Simulation summary

HSE06 predicts that a substitutional Fe impurity at the C site in 4H-silicon carbide (iron shifted off the quasicubic carbon position in the 4H phase, relaxed geometry, net charge +2, 2 unpaired electrons) (remark: from a small supercell, whose images affect the defect strongly) has a d(Fe–C) for the 2nd–3rd closest C neighboring Fe or its starting site of 2.34 Å, a Fe–C stretching force constant for the 2nd to 3rd nearest C atoms among the neighbors of Fe and of its initial site of 1.6 eV/Å², an interatomic distance between Fe and the 4th nearest of the silicon atoms neighboring it or its starting position of 2.75 Å and a longitudinal spring constant between iron and its 4th nearest silicon atom among the neighbors of its relaxed and initial positions of -0.2 eV/Å².
r²SCAN gives interstitial Fe in C (space group Fd-3m) (charge -1, 1 unpaired electron) (remark: rough, as its spin state depends on the k-points) a nearest-neighbor Fe–C distance of 1.69 Å, a radial force constant of the shortest Fe–C pair of 35.8 eV/Å², a d(Fe–C) for the 2nd–3rd nearest C atoms of 1.81 Å, a radial force constant kr between Fe and each of the 2nd to 3rd closest neighbouring C atoms of 19.9 eV/Å², an interatomic distance r(Fe–C) to the 4th closest C atom of 1.81 Å and a spring constant along the line from iron to the 4th closest carbon atom of 21.2 eV/Å².